crystal	space group	method	reflectance (450 nm) [%]	reflectance (550 nm) [%]	reflectance (633 nm) [%]	reflectance (650 nm) [%]
Gd5Ga3	P4/ncc	r2SCAN	44	49	52	54
Sr4GaP4	P42/nmc, No. 137	r2SCAN+rVV10	26	25	23	22
GdRh3B	Pm-3m	r2SCAN	61	53	55	55
Ni2AlSi3	C2221, No. 20	r2SCAN	49	48	44	44
DyCu4Au	F-43m	r2SCAN	54	51	39	39
Pr2Zn5Pb	Cmcm, No. 63	r2SCAN	57	51	50	51
pyrite-type PdS2	-	r2SCAN	35	31	17	13
Ca3NiAu	C2/m, No. 12	r2SCAN	52	56	62	63
Ti3AuC	P21/m, No. 11	r2SCAN	47	53	55	56
ZrPd2Pt5	I4/mmm, No. 139	r2SCAN	55	65	70	70
Mg2PtGa8	P4/mmm, No. 123	r2SCAN	78	78	78	78
half-Heusler LiInSn	-	r2SCAN	54	50	49	49
Mg2Pd2Au	C2/m, No. 12	r2SCAN	48	57	66	68
Zr3Ir4	R-3, No. 148	r2SCAN	49	53	55	56
CoSn2	Fm-3m, No. 225	r2SCAN	41	59	52	49
LaNiCuSn2	P4/nmm, No. 129	r2SCAN	42	44	45	46
MgTi5Mn4	P4/mmm, No. 123	r2SCAN	52	53	53	52
VIr5	Cmmm, No. 65	r2SCAN	71	70	71	71
Hf4Ti3	P63/m	r2SCAN	56	60	58	57
BaAu11Si	C2/m, No. 12	r2SCAN	50	62	68	68
Tm3Cu4Si4	Immm	r2SCAN	48	46	50	50
AgIn2Ga2	Ibam	r2SCAN	80	81	82	82
GeNbS2	P63/mmc, No. 194	r2SCAN	42	41	42	40
ScAu5Zn4	P4/mmm, No. 123	r2SCAN	58	62	69	71